Ge<sub>5</sub>SiN<sub>8</sub> (I-4, tetragonal); DFT (PBEsol); electron effective mass 0.26 electron masses
Pb<sub>5</sub>Sb (R32, rhombohedral); DFT (PBEsol); density of states within about 0.2 eV of the Fermi level 0.519 states/eV per atom